Computed values

crystal; space group; measured; functional; theoretical band-gap energy [eV]
Mg₂InTe₂I₃; P3m1, #156; -; DFT-HSE06; 1.9
CdAs₂ (cadmium diarsenide); I4₁22, #98; band gap = 1.0 eV (approximate value, crystalline); DFT-HSE06; 0.9
InCr3S6; C2/m; -; r2SCAN+rVV10; 1.1
ThSe₂ (thorium(IV) selenide); Pnma, #62; -; DFT-HSE06; 1.1